Simulation summary

With PBEsol+DMFT, we obtain for a free-standing 2D crystal of GeRhTe3 in R-3 (1 layer) a largest long-lived d-shell local moment in the paramagnetic state of 0.008 μB and a largest unscreened (instantaneous) d-shell local moment of 1.128 μB. Calculations on CdZnMgS2Se in Cc with SCAN0 yield a R(589 nm) of 13.65 %, a real refractive index (589 nm) of 2.172, a k (589 nm) of 0.000, a real refractive index (193 nm) of 2.855 and a k (193 nm) of 1.042. With DFT (PBEsol), we obtain for TaLaCa2O6 in C2/m an atomic volume of 14.1 Å3/atom. With PET-MAD-S 1.6 (machine-learned potential), we obtain for a Cu2Ag5(110) slab in I4/mmm (10.0 Å film) a specific surface energy of 1.13 J/m². Calculations on the (010) surface of VNi2Ge in P21/m (7.6 Å film) with DFT (r2SCAN) yield a work function of 4.60 eV. Calculations on Ga5PdRh4 in P4/mmm with DFT (PBEsol) yield a N(E) within ~0.2 eV of E_F of 0.349 states/eV per atom, a Voigt–Reuss–Hill shear modulus of 58.71 GPa, a VRH Young's modulus of 160.4 GPa, a single-crystal elastic constant C11 of 291.1 GPa, a single-crystal elastic constant C12 of 143.4 GPa and a single-crystal elastic constant C13 of 172.2 GPa. Calculations on the neutral S vacancy (V_S) (next to 6 Sr) in YSr2S3 in P-3m1 (24-atom cell, from the pure elements) with DFT (r2SCAN) yield an E_form of 5.27 eV. Calculations on a Ti6CBi2(101) slab in I4/mmm (9.7 Å film) with SOGGA (remark: doubtful: it includes the strain energy of another functional's geometry) yield a specific surface energy of 1.42 J/m². Calculations on a neutral Pt interstitial in Sc6PtSn2 in P31m (27-atom cell) with HSE12s yield a N(E) within ~0.4 eV of E_F of 0.749 states/eV per atom. With DFT (r2SCAN), we obtain for Ta2Hf2Mo3ZrC4N4 in C2/m an avg. distance from Zr to its 6 NNs of 2.259 Å and an avg. distance from Mo to its 6 NNs of 2.256 Å. Calculations on a neutral Ti-on-Pt antisite (Ti_Pt) in Al2NiPtTi2 in P-6m2 (36-atom cell, from the pure elements) with DFT (PBEsol) (remark: doubtful) yield an E_form of 2.21 eV. Calculations on ordered MgSe0.25Te0.75 in R3m with hybrid DFT (HSE06) yield a unit-cell parameter a of 4.473 Å, a unit cell dimension c of 43.92 Å, a density of 3.660 g/cm3, a mean nearest-neighbour distance of 2.707 Å and a shortest interatomic distance d_min of 2.572 Å. Calculations on the (110) surface of Zr3Co2Cu in P4/mmm (9.0 Å film) with DFT (PBEsol) yield a specific surface energy of 1.70 J/m². Calculations on Zn3WZr4 in P4/mmm with DFT (r2SCAN) yield a unit-cell parameter a of 3.368 Å, a unit cell dimension c of 13.12 Å, a density of 8.311 g/cm3, a mean nearest-neighbour distance of 2.879 Å and a shortest interatomic distance d_min of 2.864 Å. Calculations on Ru4ScZr5Mg2 in I4/mmm with DFT (PBEsol) yield a formation energy from the elements of -0.38 eV atom⁻¹. Calculations on S incorporated on the Se sublattice (S_Se) in Bi2Ni3Se2 in I2_13 (1 in 8) with DFT (r2SCAN) yield a N(E) within ~0.4 eV of E_F of 0.316 states/eV per atom.